DFT results

TbFe2B2 in I4/mmm by PBEsol+DMFT => largest persistent d-electron local moment in the paramagnet 0.440 μB, max. instantaneous d moment 1.751 μB, mass enhancement factor 1.548